First-principles data

According to DFT (LDA), Li-Ta co-doped wurtzite AlN with 12.5% Li and 12.5% Ta on the cation sites (fully relaxed, one Al36Li6Ta6N48 SQS, uniform switching through the layered hexagonal (P6_3/mmc) structure) (remark: not checked against measurements) has a ferroelectric switching barrier of 42.5 meV per formula unit, an energy difference between the reversed and initial states at fixed dopant positions of -37.1 meV per formula unit and a P_s along c (ΔP/2) of 108.7 μC/cm2.
According to DFT-r2SCAN, polar orthorhombic (Pca21) ZrO2 with N on 3.12% of the anion sites and compensating vacancies on 1.56% of the O sites ((111) film at 0% biaxial strain, Zr32O61N2 cell, uniform polarization reversal with the polar and spacer layers swapping roles) (remark: not checked against measurements) has a ferroelectric switching barrier of 48.7 meV per formula unit, an energy difference between the reversed and initial states at fixed dopant positions of 32.8 meV per formula unit and a P_s along c (ΔP/2) of 48.6 μC/cm2.
At the DFT-PBEsol level, polar orthorhombic (Pca21) ZrO2 with Sn on 6.25% of the cation sites ((111) film at 0% biaxial strain, one quasi-random Zr30Sn2O64 cell, uniform polarization reversal with the polar and spacer layers swapping roles) (remark: not checked against measurements) shows a ferroelectric switching barrier of 38.1 meV per formula unit, an energy difference between the reversed and initial states at fixed dopant positions of 0.0 meV per formula unit and a P_s along c (ΔP/2) of 52.5 μC/cm2.
At the HSE06 on r2SCAN+rVV10 geometries level, polar o-HfO2 with 6.25% of the cations replaced by Y and 1.56% of the O sites left vacant as compensation ((001) film biaxially strained by -1%, one Hf30Y2O63 SQS, P reversal in 32 f.u., lowest path found, path unconstrained) (remark: not checked against measurements; the path passes a structure below both polar states) shows a ferroelectric switching barrier of 33.7 meV per formula unit.
At the r2SCAN+rVV10 level, Hf0.5Zr0.5O2 (Pca2₁) ((011) film, 0% biaxial strain, Hf16Zr16O64 SQS cell, homogeneous polarization switching via the tetragonal phase) (remark: not checked against measurements) shows a ferroelectric switching barrier of 63.7 meV per formula unit, a P_s along c (ΔP/2) of 53.8 μC/cm2 and an out-of-plane spontaneous polarization of 37.9 μC/cm2.
At the r2SCAN+rVV10 level, polar orthorhombic (Pca21) Hf0.5Zr0.5O2 with Sn on 6.25% of the cation sites ((001) film, 0% biaxial strain, Hf15Zr15Sn2O64 SQS cell, homogeneous polarization switching via the tetragonal phase) (remark: not checked against measurements) shows a ferroelectric switching barrier of 60.7 meV per formula unit, an energy difference between the reversed and initial states at fixed dopant positions of 1.3 meV per formula unit and a P_s along c (ΔP/2) of 52.2 μC/cm2.
According to DFT-PBEsol, Hf,C-codoped wurtzite Al0.75Sc0.25N with 2.08% of the cation sites occupied by Hf and 2.08% of the anion sites by C (zero stress, one Al35Sc12HfCN47 SQS supercell, best unconstrained minimum-energy path found for switching 48 f.u.) (remark: not checked against measurements) has a ferroelectric switching barrier of 64.6 meV per formula unit.
At the DFT-PBEsol level, Zn-Ti co-doped wurtzite GaN with 8.33% Zn and 8.33% Ti on the cation sites ((0001) film, 0% biaxial strain, Ga40Zn4Ti4N48 SQS cell, homogeneous polarization switching via the h-BN-like structure) (remark: not checked against measurements) shows a ferroelectric switching barrier of 441.1 meV per formula unit, an energy difference between the reversed and initial states at fixed dopant positions of 1.3 meV per formula unit and a P_s along c (ΔP/2) of 131.6 μC/cm2.
At the DFT (LDA) level, Sr-Ti co-doped wurtzite AlN with 8.33% Sr and 8.33% Ti on the cation sites (fully relaxed, one Al40Sr4Ti4N48 SQS, uniform switching through the layered hexagonal (P6_3/mmc) structure) (remark: not checked against measurements) shows a ferroelectric switching barrier of 215.1 meV per formula unit, an energy difference between the reversed and initial states at fixed dopant positions of 20.2 meV per formula unit and a P_s along c (ΔP/2) of 127.6 μC/cm2.
According to DFT-r2SCAN, wurtzite GaN with Ca on 16.7% of the cation sites and Si on 16.7% of the cation sites ((0001) film at +2% biaxial strain, one quasi-random Ga32Ca8Si8N48 cell, lowest unconstrained path found for polarization reversal in 48 formula units) (remark: not checked against measurements) has a ferroelectric switching barrier of 75.7 meV per formula unit.
At the DFT-PBEsol level, the wurtzite polymorph of AlN with As substituting for 2.08 of every 100 anions (stress-free Al48N47As supercell, coherent polarization reversal via the layered hexagonal structure) (remark: not checked against measurements) shows a ferroelectric switching barrier of 216.6 meV per formula unit, an energy difference between the reversed and initial states at fixed dopant positions of 0.0 meV per formula unit and a P_s along c (ΔP/2) of 131.9 μC/cm2.
At the r2SCAN+rVV10 level, wurtzite Zn0.67Mg0.33O with Ce on 2.08% of the cation sites and compensating vacancies on 2.08% of the cation sites (stress-free, one quasi-random Zn30Mg16CeO48 cell, lowest unconstrained path found for polarization reversal in 48 formula units) (remark: not checked against measurements; its saddle is one of uniform reversal) shows a ferroelectric switching barrier of 49.1 meV per formula unit.
According to r2SCAN+rVV10, ferroelectric orthorhombic HfO2 (space group Pca21) with 1.56% of the anion sites occupied by Se (Hf32O63Se cell, zero applied stress, homogeneous P reversal with polar → spacer and spacer → polar layer transformation) (remark: not checked against measurements) has a ferroelectric switching barrier of 76.7 meV per formula unit, an energy difference between the reversed and initial states at fixed dopant positions of 28.3 meV per formula unit and a P_s along c (ΔP/2) of 52.4 μC/cm2.
According to DFT-r2SCAN, polar orthorhombic (Pca21) ZrO2 with Ca on 6.25% of the cation sites and compensating vacancies on 3.12% of the O sites ((111) film at 0% biaxial strain, one quasi-random Zr30Ca2O62 cell, lowest unconstrained path found for polarization reversal in 32 formula units) (remark: not checked against measurements; the polar phase is strongly distorted) has a ferroelectric switching barrier of 55.7 meV per formula unit.
According to DFT-PBEsol, Na-Sc co-doped wurtzite ZnO with 8.33% Na and 8.33% Sc on the cation sites (fully relaxed, one Zn40Na4Sc4O48 SQS, uniform switching through the layered hexagonal (P6_3/mmc) structure) (remark: not checked against measurements) has a ferroelectric switching barrier of 64.1 meV per formula unit, an energy difference between the reversed and initial states at fixed dopant positions of 10.2 meV per formula unit and a P_s along c (ΔP/2) of 78.7 μC/cm2.
According to DFT-r2SCAN, Zn-Ge co-doped wurtzite AlN with 8.33% Zn and 8.33% Ge on the cation sites (fully relaxed, one Al40Zn4Ge4N48 SQS, uniform switching through the layered hexagonal (P6_3/mmc) structure) (remark: not checked against measurements) has a ferroelectric switching barrier of 279.3 meV per formula unit, an energy difference between the reversed and initial states at fixed dopant positions of 1.8 meV per formula unit and a P_s along c (ΔP/2) of 135.1 μC/cm2.
According to HSE06 on r2SCAN+rVV10 geometries, wurtzite AlN with P on 2.08% of the anion sites (stress-free, Al48PN47 cell, uniform polarization reversal through the layered hexagonal structure) (remark: not checked against measurements) has a ferroelectric switching barrier of 243.8 meV per formula unit.
According to DFT-r2SCAN, polar orthorhombic (Pca21) Hf0.5Zr0.5O2 with Er on 6.25% of the cation sites and compensating vacancies on 1.56% of the O sites ((111) film at -2% biaxial strain, one quasi-random Hf15Zr15Er2O63 cell, uniform polarization reversal with oxygen crossing the cation planes, through Pbcm) (remark: not checked against measurements) has a ferroelectric switching barrier of 146.7 meV per formula unit, an energy difference between the reversed and initial states at fixed dopant positions of 9.7 meV per formula unit and a P_s along c (ΔP/2) of 66.6 μC/cm2.
According to DFT (LDA), Pca2₁ ZrO2 with Mg on 6.25% and Mo on 6.25% of the cation sites (fully relaxed, one Zr28Mg2Mo2O64 SQS, uniform switching through the tetragonal P4_2/nmc structure) (remark: not checked against measurements) has a ferroelectric switching barrier of 26.0 meV per formula unit, an energy difference between the reversed and initial states at fixed dopant positions of -1.1 meV per formula unit and a P_s along c (ΔP/2) of 56.4 μC/cm2.
According to DFT-PBEsol, polar orthorhombic (Pca21) ZrO2 with Mg on 6.25% of the cation sites and compensating vacancies on 3.12% of the O sites ((001) film at 0% biaxial strain, one quasi-random Zr30Mg2O62 cell, lowest unconstrained path found for polarization reversal in 32 formula units) (remark: not checked against measurements; the polar phase is strongly distorted; its saddle is one of uniform reversal) has a ferroelectric switching barrier of 12.2 meV per formula unit.
At the r2SCAN+rVV10 level, polar orthorhombic (Pca21) Hf0.5Zr0.5O2 with Sc on 12.5% of the cation sites and compensating vacancies on 3.12% of the O sites ((001) film at -2% biaxial strain, one quasi-random Hf14Zr14Sc4O62 cell, uniform polarization reversal with oxygen crossing the cation planes, through Pbcm) (remark: not checked against measurements; the polar phase is strongly distorted) shows a ferroelectric switching barrier of 162.5 meV per formula unit, an energy difference between the reversed and initial states at fixed dopant positions of 19.0 meV per formula unit and a P_s along c (ΔP/2) of 75.4 μC/cm2.
According to r2SCAN+rVV10, HfO2:N,F in the polar Pca21 orthorhombic phase, 1.56% N and 1.56% F anion-site substitution (Hf32O62NF cell at zero stress, coherent polarization reversal via the tetragonal structure) (remark: not checked against measurements) has a ferroelectric switching barrier of 86.1 meV per formula unit, an energy difference between the reversed and initial states at fixed dopant positions of 2.3 meV per formula unit and a P_s along c (ΔP/2) of 52.2 μC/cm2.
According to r2SCAN+rVV10, Zn-Si co-doped wurtzite Al0.67Sc0.33N with 8.33% Zn and 8.33% Si on the cation sites (zero stress, one Al24Sc16Si4Zn4N48 SQS supercell, best unconstrained minimum-energy path found for switching 48 f.u.) (remark: not checked against measurements) has a ferroelectric switching barrier of 63.0 meV per formula unit.
According to DFT-PBEsol, Pca2₁ Hf0.5Zr0.5O2 with Y on 9.38% and V on 9.38% of the cation sites (cell relaxed to zero stress, single Hf13Zr13Y3V3O64 SQS, all units switched together through Pbcm, oxygen penetrating the cation planes) (remark: not checked against measurements; the polar phase is strongly distorted) has a ferroelectric switching barrier of 107.5 meV per formula unit, an energy difference between the reversed and initial states at fixed dopant positions of 12.2 meV per formula unit and a P_s along c (ΔP/2) of 81.5 μC/cm2.
According to DFT-r2SCAN, polar orthorhombic (Pca21) Hf0.5Zr0.5O2 with Zn on 3.12% of the cation sites and W on 3.12% of the cation sites (stress-free, one quasi-random Hf15Zr15ZnWO64 cell, uniform polarization reversal with oxygen crossing the cation planes, through Pbcm) (remark: not checked against measurements) has a ferroelectric switching barrier of 157.4 meV per formula unit, an energy difference between the reversed and initial states at fixed dopant positions of 0.0 meV per formula unit and a P_s along c (ΔP/2) of 70.4 μC/cm2.
At the DFT-r2SCAN level, Hf0.5Zr0.5O2 (polar orthorhombic, Pca2_1) with Mg on 3.12% of cation sites and O-site vacancies of which 1.56% of O sites are compensating and 1.56% uncompensated (cell relaxed to zero stress, single Zr16Hf15MgO62 SQS, all units switched together through Pbcm, oxygen penetrating the cation planes) (remark: not checked against measurements) shows a ferroelectric switching barrier of 153.6 meV per formula unit, an energy difference between the reversed and initial states at fixed dopant positions of 7.0 meV per formula unit and a P_s along c (ΔP/2) of 67.8 μC/cm2.
According to r2SCAN+rVV10, polar o-Hf0.75Zr0.25O2 with 3.12% of the cations replaced by Ca and 1.56% of the O sites left vacant as compensation (cell relaxed to zero stress, single Hf23Zr8CaO63 SQS, all units switched together through Pbcm, oxygen penetrating the cation planes) (remark: not checked against measurements) has a ferroelectric switching barrier of 155.9 meV per formula unit, an energy difference between the reversed and initial states at fixed dopant positions of -1.8 meV per formula unit and a P_s along c (ΔP/2) of 66.3 μC/cm2.
According to HSE06 on r2SCAN+rVV10 geometries, Sc/Cl co-substituted polar orthorhombic ZrO2, Sc at 3.12% of the cation sublattice and Cl at 1.56% of the anion sublattice (fully relaxed at zero stress, one Zr31ScO63Cl special quasirandom structure, uniform switching path that exchanges the polar and spacer layers) (remark: not checked against measurements; the band's highest image may be no saddle; may be too low, as this method's own top may lie elsewhere; another path to the same state is lower) has a ferroelectric switching barrier of 35.6 meV per formula unit.
At the r2SCAN+rVV10 level, polar o-Hf0.5Zr0.5O2 with 6.25% of the cations replaced by Mg and 3.12% of the O sites left vacant as compensation ((001) film, 0% biaxial strain, Hf15Zr15Mg2O62 SQS cell, homogeneous polarization switching via Pbcm with O crossing the cation planes) (remark: not checked against measurements) shows a ferroelectric switching barrier of 161.3 meV per formula unit, an energy difference between the reversed and initial states at fixed dopant positions of 18.8 meV per formula unit and a P_s along c (ΔP/2) of 69.4 μC/cm2.
According to DFT-PBEsol, Be-Ge co-doped wurtzite AlN with 16.7% Be and 16.7% Ge on the cation sites (fully relaxed, one Al32Be8Ge8N48 SQS, uniform switching through the layered hexagonal (P6_3/mmc) structure) (remark: not checked against measurements) has a ferroelectric switching barrier of 291.0 meV per formula unit, an energy difference between the reversed and initial states at fixed dopant positions of -0.1 meV per formula unit and a P_s along c (ΔP/2) of 139.6 μC/cm2.
According to HSE06 on r2SCAN+rVV10 geometries, polar orthorhombic (Pca21) ZrO2 with La on 6.25% of the cation sites, Sc on 6.25% of the cation sites and compensating vacancies on 3.12% of the O sites (stress-free, one quasi-random Zr28La2Sc2O62 cell, uniform polarization reversal with the polar and spacer layers swapping roles) (remark: not checked against measurements; a more distorted form of the stress-free polar phase is lower; includes an atom's hop to another site) has a ferroelectric switching barrier of 26.6 meV per formula unit.
At the DFT-PBEsol level, polar o-HfO2 with 6.25% of the cations replaced by Lu and 1.56% of the O sites left vacant as compensation ((111) film, -2% biaxial strain, Hf30Lu2O63 SQS cell, homogeneous polarization switching via Pbcm with O crossing the cation planes) (remark: not checked against measurements) shows a ferroelectric switching barrier of 149.9 meV per formula unit, an energy difference between the reversed and initial states at fixed dopant positions of 8.3 meV per formula unit and a P_s along c (ΔP/2) of 66.1 μC/cm2.